First-principles data

- 4H-SiC in P6_3mc, #186, C-site N complexed with a vacant Si site, 4H polytype, charge -2, spin 1/2, on the hexagonal site of C and the quasi-cubic site of Si, about C1 symmetry, nucleus: Si with 4 C at 1.83 to 1.90 Å, 1.83 Å from the atom with the most spin, the lower in isotropic coupling's size of 2 such: DD-PBE0 on HSE06 geometries (remark: the isotropic part lacks core polarization) ²⁹Si Fermi contact term 28.3 MHz, ²⁹Si dipolar hyperfine coupling T (A∥ = a_iso + 2T) 0.78 MHz